First-principles data

When the zirconium tungsten nitride Zr$_{2}$WN (P6$_{3}$/mmc) is calculated with PET-OMAD-S (machine-learned potential), the V/N is 15.5 Å^3/atom.
When ZrGe$_{2}$CuN (P4/mmm) is calculated with PET-OMAD-S (machine-learned potential), the V/N is 15.6 Å^3/atom.